First-principles data

[r2SCAN+rVV10] Pb2InGaTe5 (space group P3m1): total magnetic moment per atom = 0.00 μ_B/atom